{"compound": "ZnCu2GeTe4", "space_group": "I-4", "method": "HSE06 hybrid DFT", "theoretical smallest direct gap [eV]": 0.736}
{"compound": "Pb5Mg3S8", "space_group": "R3m", "method": "HSE06 hybrid DFT", "theoretical smallest direct gap [eV]": 1.891}